calcium tungsten oxide (010) surface in P2/c, monoclinic, 5.8 Å film; HSE; valence band maximum below the vacuum level: 8.60 eV
Ag₃Ga₂ (10-11) surface in R-3, rhombohedral, 12.0 Å film; GGA-PBEsol; workfunction: 4.36 eV
As₂B₄PSb in R3m, rhombohedral; r²SCAN+rVV10; average volume per atom: 14.2 Å³ per atom
AsAu₆Cs₂Rb₄Sb₃ in Pm, monoclinic; HSE; strong-absorption onset (α = 10 μm⁻¹): 2.196 eV; optical reflectance for 589 nm light: 36.11 %; RI at 589 nm: 3.981; extinction coefficient at 589 nm: 0.336; RI at 193 nm: 1.290; extinction coefficient at 193 nm: 1.368
titanium sesquisulfide in P-31c, trigonal, neutral Ti self-interstitial (Tiᵢ), 40-atom cell; AM05; N(E) within ~0.4 eV of E_F: 0.731 states/eV per atom
SnSb2Te4 in R-3m, W substituting for Sb, 1 in 8; r²SCAN+rVV10; net spin magnetization integrated over the cell: 3 Bohr magnetons; largest local spin magnetic moment μ_spin: 2.009 Bohr magnetons
N₅Sc₆ in C2/m, monoclinic; r²SCAN; E_form: -2.02 eV atom⁻¹
TiV5 in C2/m, (110) surface, 10.9 Å film; HSEsol; N(E) within ~0.2 eV of E_F: 0.896 states/eV per atom
CoCu₂Ni₃ in Pmn2₁, orthorhombic; PET-OMat-S (machine-learned potential) (remark: without LO-TO splitting); highest optical phonon frequency at Γ: 287 1/cm
ordered InSe₀.₇₅S₀.₂₅ in Pm, monoclinic, sheet, 2 layers; HISS (remark: doubtful); conduction band minimum below the vacuum level: 4.34 eV
CdCuP₄Si₂ in I-4, tetragonal; PET-OMAD-S (machine-learned potential); isotropic aggregate V_S: 2.754 km/s; Θ_D (elastic): 345.0 K
Mg₂Pd₃Sc in P4/mmm, tetragonal; GGA-PBEsol; N(E) within ~0.4 eV of E_F: 0.438 states/eV per atom